compound & space group & case & theory & density of states within about 0.4 eV of the Fermi level [states/eV per atom] \\
\hline
Ca1 Cu6 O8 & Fm-3m & H$_{\mathrm{i}}$[0] center, cell size N$_{atoms}$ = 30 & TASK & 0.428 \\